Calculated properties

| compound | system | method | remark | difference in gas-referenced transition-state energy between the covered and clean surfaces (covered − clean) [eV] |
|---|---|---|---|---|
| the reaction Ru(EtCp)(dmpd)* → Ru(dmpd)* + (EtCp)* on Ru(10-15) precovered with 5.9 O per nm² | 1.69 nm² cell, dmpd: 2,4-dimethylpentadienyl | optB88-vdW//rev-vdW-DF2 | the same calculation in rev-vdW-DF2 missed its lab check on clean surfaces' barriers; the barrier may be far too high, as the path may not begin at the reactant's lowest pose; the layer rearranges into a higher form than its reference, and a lower one may exist; the search may have missed a lower arrangement of the layer; the clean surface's value is doubtful | 3.13 |
| surface reaction MoBr4_ads → MoBr3_ads + Br_ads on Mo(110) with 10.7 × 10¹⁴ cm⁻² of preadsorbed H | 1.12 nm² cell | r2SCAN+rVV10//rev-vdW-DF2 | the same calculation in rev-vdW-DF2 missed its lab check on clean surfaces' barriers; the clean surface's value is doubtful | 2.22 |
| the reaction Rh(acac)3* + O* → Rh(CH3C(O)CHC(CH2)O)(acac)2* + OH* on Rh(211) precovered with 5.6 O per nm² | 1.78 nm² cell, acac: acetylacetonate | r2SCAN+rVV10//rev-vdW-DF2 | the same calculation in rev-vdW-DF2 missed its lab check on clean surfaces' barriers; the slab's lower magnetic state isn't used; the clean surface's cell may differ in width | 2.36 |